With r2SCAN with HSE06 band edges, we obtain for Er deposited on CdS(10-10) (remark: this method failed a lab check: a barrier's change between two contacts on one III–V crystal; this method failed a lab check: a barrier's change between two nitrides or other such compounds on Si or Ge; 4f levels left out) a Schottky barrier height for electrons of -0.12 eV and a Schottky barrier height for holes of 2.29 eV. Calculations on a RhW gate on amorphous Al2O3 with r2SCAN (remark: a learned potential made the glass; this method failed a lab check: effective work function on HfO₂) yield an eWF of 4.459 eV.